Computed values

DFT (r2SCAN) gives YRuIn5 (P4/mmm) a per-atom electron population of the occupied In(5p) states of 1.9 and an In 5p-band center vs. EF (occupied states) of -3.22 eV.
DFT (r2SCAN) predicts that MnAl₂ intermetallic (Cmmm) has an interband part of Im ε(ω) at a photon energy of 3 eV of 16 and an interband part of Im ε(ω) at a photon energy of 5 eV of 13.